Computed values

| compound | space group | theory | result |
|---|---|---|---|
| AlRh2Sc6 | Immm | DFT (r2SCAN) | interband contribution to ε_2 at 3 eV 11; interband contribution to ε_2 at 5 eV 7.5 |
| InZn4Sr2Ge3 | P-4m2 | DFT (r2SCAN) | interband contribution to ε_2 at 0.5 eV 19; interband contribution to ε_2 at 0.75 eV 21; interband contribution to ε_2 at 1 eV 18; interband contribution to ε_2 at 1.25 eV 14; interband contribution to ε_2 at 1.5 eV 14; interband contribution to ε_2 at 2 eV 19 |
| Cu4Ni5 | I4/mmm | DFT (r2SCAN) | interband contribution to ε_2 at 3 eV 11; interband contribution to ε_2 at 5 eV 5.0 |
| Laves phase Fe3U2Ge | - | DFT (r2SCAN) | interband contribution to ε_2 at 0.5 eV 69; interband contribution to ε_2 at 0.75 eV 51; interband contribution to ε_2 at 1 eV 48; interband contribution to ε_2 at 1.25 eV 51; interband contribution to ε_2 at 1.5 eV 42; interband contribution to ε_2 at 2 eV 28 |
| YAl2 | P63/mmc | DFT (r2SCAN) | interband contribution to ε_2 at 0.5 eV 75; interband contribution to ε_2 at 0.75 eV 52; interband contribution to ε_2 at 1 eV 33; interband contribution to ε_2 at 1.25 eV 27; interband contribution to ε_2 at 1.5 eV 26; interband contribution to ε_2 at 2 eV 32 |
| Ag12In3Sn | P4/mmm | DFT (r2SCAN) | interband contribution to ε_2 at 0.5 eV 54; interband contribution to ε_2 at 0.75 eV 28; interband contribution to ε_2 at 1 eV 33; interband contribution to ε_2 at 1.25 eV 23; interband contribution to ε_2 at 1.5 eV 15; interband contribution to ε_2 at 2 eV 5.5 |
| Ag3IrSc4 | R-3m | DFT (r2SCAN) | interband contribution to ε_2 at 3 eV 9.1; interband contribution to ε_2 at 5 eV 8.1 |
| Au3Ta | Pmmn | DFT (r2SCAN) | interband contribution to ε_2 at 3 eV 14; interband contribution to ε_2 at 5 eV 13 |